Computed values

r2SCAN gives a Si₂Ge≡Ge• centre near the SiO2/relaxed Si0.5Ge0.5(001) interface (0.9 Å into the Si0.5Ge0.5 from interface 1, total charge +1, reaction: Ge-H + H in a bond of the channel → bare Ge + H2) (remark: one path at one site in one model; the same calculation in HSE06 missed its lab check) an initial state energy (EIS) with respect to the isolated neutral DB, gaseous H2 and a hole at the Si0.5Ge0.5 valence band edge of -0.19 eV, a relative TS energy (reference: neutral dangling bond alone + H2 gas + hole at Ev of Si0.5Ge0.5) of 0.76 eV and a final-state energy relative to the isolated neutral dangling bond, gas-phase H2 and a hole at the Si0.5Ge0.5 VBM of 0.54 eV.